DFT results

| formula | symmetry | case | theory | remark | result |
|---|---|---|---|---|---|
| short-circuited TiN(111)/HfO2(001)/TiN(111) capacitor with a polar Pca2_1 film and Ti-terminated electrodes | - | 8 cation planes thick, rock-salt TiN strained to fit the film, abrupt single-domain model, polarization counted from cubic fluorite, with 1/2 O added and 1/2 H added for each outermost cation at its top interface, polarized toward the top interface | TASK on r2SCAN+rVV10 geometries | not checked against measurements | out-of-plane electric field in the film (negative if it opposes the polarization) -0.2 MV/cm |
| clean β-Mo2N (001) surface | - | ordered monolayer of the carboxylic acid C13H26O2 (R-COOH → RCOO* + ½ H2, R = dodecyl), 5.54 molecules per square nanometre, with 1 in the computational cell | r2SCAN+rVV10 on rev-vdW-DF2 geometries | this kind of calculation missed its lab check; r2SCAN+rVV10's magnetism here may be an artefact; such changes were mostly too negative | change in work function on coating -0.90 eV |
| Si3H8* → SiH3SiH2SiH2* + H*, Ni/Si-terminated NiSi(111), 1.9 acac nm⁻² precoverage | - | 1.54 nm² cell, acac: acetylacetonate | optB88-vdW//rev-vdW-DF2 | the same calculation in rev-vdW-DF2 missed its lab check on clean surfaces' barriers | reverse activation barrier from the separately adsorbed products 1.43 eV; energy of the transition state relative to the gas-phase reactant -0.28 eV |
| IGZO | #160 | Mg(In) defect, ordered host, defect in charge state -1 | r2SCAN + T-matrix | not checked against measurements; the defect's scattering is probably a little low; a charged defect's resonance can depend on the cell's size; the real, disordered material conducts heat much less well | lowest resonant phonon-scattering frequency (sharp or broad, from the scattering phase shifts) 4.1 THz |
| protolytic elimination of HCl from RhCl3 + PH3 to form Rh(PH2)Cl2 in the gas phase | - | - | transition-state theory with Eckart tunneling on PBE0-D3(BJ)//ωB97X-D3(BJ) | the same calculation in ωB97M-V missed its lab check on rates; in ωB97M-V at 300 °C it's limited by collisions, so only an upper bound; a ground state's spin is unsure; needs a change of spin, so may be far slower; overstated, as the saddle lies below the reactants | log10 of the rate constant in cm³ molecule⁻¹ s⁻¹ (100 °C, singlet path, high-pressure limit) -9.4; log10 of the rate constant in cm³ molecule⁻¹ s⁻¹ (200 °C, singlet path, high-pressure limit) -9.3; log10 of the rate constant in cm³ molecule⁻¹ s⁻¹ (300 °C, singlet path, high-pressure limit) -9.3; log10 of the rate constant in cm³ molecule⁻¹ s⁻¹ (400 °C, singlet path, high-pressure limit) -9.3 |
| near-surface outward diffusion of atomic F in the Al-terminated NiAl(100) slab | - | most weakly bound atom of a 4.5 atoms/nm² F adlayer (3 per cell), the rest remaining adsorbed, from its most stable site at a depth of 2.15–4.3 Å to its most stable subsurface site within 2.15 Å of the surface | r2SCAN+rVV10 + harmonic transition-state theory on rescaled rev-vdW-DF2 geometries and vibrations | not checked against measurements | log10 of the rate constant in s⁻¹ (200 °C) 11.1; log10 of the rate constant in s⁻¹ (300 °C) 11.4; log10 of the rate constant in s⁻¹ (400 °C) 11.6 |
| amorphous In-Ga oxide (In:Ga = 2:1) | - | In atom (bonded to 6 O; 2.69 Å from the defect) at interstitial H (charge +1; as a hydroxyl; nearest metals Ga at 2.6 Å, In at 2.7 Å, In at 2.8 Å, In at 2.8 Å and Ga at 3.1 Å) | r²SCAN | not checked against measurements; a learned potential made the glass; without the cell's charged background, about 0.2 eV higher per unit of positive charge; with the core hole its sign may differ | initial-state In 1s binding-energy shift (relative to its element's mean in the defect-free film) 0.47 eV; initial-state In 1s binding-energy shift (relative to the same atom without the defect) 0.29 eV |
| ruthenium monosilicide | #221 | copper impurity atoms dissolved, Δμ_i ≤ 0 and vacancy E_f ≥ 0 as the only bounds on the rich limits, no limits from other compounds | RPBE on r2SCAN geometries | the same calculation in r2SCAN missed its lab check; may not be converged with the cell's size; this route is in doubt | equilibrium activation energy of diffusion by Si vacancies, from its most stable site (Ru-rich) 2.21 eV; equilibrium activation energy of diffusion by Si vacancies, from its most stable site (Si-rich) 2.68 eV |
| Co(CO)4 adsorbed on (100)-oriented, Co/Si-terminated CoSi after prior adsorption of 12.8 H atoms per nm² | - | lateral cell area: 1.17 nm² | RPBE//rev-vdW-DF2 | the same calculation in rev-vdW-DF2 missed its lab check on clean surfaces; the layer rearranges into a higher form than its reference, and a lower one may exist; it may split as it lands | adsorption energy (negative if bound) 0.11 eV |
| amorphous In-Ga-Zn oxide (In:Ga:Zn = 1:3:2) | - | Ga atom (bonded to 4 O; 3.93 Å from the defect) at an O vacancy holding one H (charge -1; as H on metal; the missing O was bonded to 2 Ga and 2 Zn; nearest metals Ga at 1.8 Å, Zn at 2.2 Å, Ga at 2.4 Å, Zn at 3.3 Å and Ga at 3.6 Å) | r²SCAN | such values missed their lab check; a learned potential made the glass; metals trap two of the electrons, and in HSE06 such forms are almost never as stable as charge +1 | quadrupole coupling C_Q of ⁷¹Ga 5.4 MHz; field-gradient asymmetry η 0.78 |
| reaction Rh(EtCp)(cod)* → Rh(cyclo[CCH2CH2CHCHCH2CH2CH])(EtCp)* + H* on Rh(211) precovered with 7.9 O per nm² | - | 1.78 nm² cell, cod: 1,5-cyclooctadiene | harmonic transition-state theory on rev-vdW-DF2 | this method missed its lab check on clean surfaces' barriers; the layer rearranges into a higher form than its reference, and a lower one may exist; may be too fast, as any rise to the separated fragments isn't counted | log10 of the forward rate constant in s⁻¹ (200 °C) 4.8; log10 of the forward rate constant in s⁻¹ (300 °C) 6.0; log10 of the forward rate constant in s⁻¹ (400 °C) 7.0; log10 of the reaction probability per collision from the gas (300 °C, if the layer doesn't block it) -0.1 |
| a bilayer of H-MoSeTe (Te-Mo-Se from the bottom) on H-MoSeTe (Se-Mo-Te from the bottom) in AbA CbC stacking | - | sites lettered from the bottom, anions in capitals | r2SCAN+rVV10 | not checked against measurements | calculated band gap 1.37 eV |
| molybdenum monocarbide | #187 | Pd(C) defect | optB86b-vdW on r2SCAN geometries | not checked against measurements | solution energy (against bulk Pd and diamond) 6.79 eV |
| α-cristobalite SiO2(101) slab bearing 4.9 single silanols (≡Si-OH) per square nanometer of surface | - | band of the skeletal bend at C bonded to three C and Ru (2 modes per cell) at the reacting site before the step O-Ru(EtCp)* + N2H4 → O-Ru(NHNH2)* + EtCpH (earlier: Ru(EtCp)(dmpd) binds at O-H and loses dmpd as Hdmpd; dmpd = 2,4-dimethylpentadienyl), A_cell = 1.6 nm² | rev-vdW-DF2 | not checked against measurements | infrared intensity (per cell, field normal to the surface) 2.0 km/mol |
| the aqueous cleavage of the Si-N bond of Si(NH2)2(OH)-NHSiH3 (a cluster model of silicon nitride) by water | - | 4 further explicit waters, in pure water, associative path | LC-ωPBE-D3(BJ)/SMD//B3LYP-D4 | this method missed its lab check; ωB97M-V's Si-N barriers are far below those from measured etch rates | Gibbs energy barrier at 25 °C (largest rise from the reactants or any minimum reached first) 55.5 kJ/mol; log10 of the Eyring rate per bond in s⁻¹ (25 °C, in pure water) 3.1 |
| bare tetragonal SrTiO3(001), TiO2-ended | - | ordered monolayer of the thiol C4H10S (R-SH → RS* + H*, R = butyl, H* on a surface anion) | BEEF-vdW on rev-vdW-DF2 geometries | this kind of calculation missed its lab check; at one density or more, protons moved, so the layer isn't quite the equation's product | packing density with the lowest energy per molecule (out of 3.3 and 4.95) 3.30 molecules/nm² |